Simulation summary

The point defect Ge_Si in B20 NiSi (P213) (25% Ge substitution) was studied in PBEsol, where its electronic density of states near the Fermi level (within about 0.4 eV) equals 0.382 states/eV per atom.